Simulation summary

1. R-type MoSe2 homobilayer switching from AbA BcB to AbA CaC stacking by interlayer sliding, P⊥ = 0.5 GPa, sites bottom → top, anions uppercase: r²SCAN+rVV10 (remark: not checked against measurements) 2D elastic stiffness c11 (single layer) 121.0 N/m, 2D elastic stiffness c12 (single layer) 28.0 N/m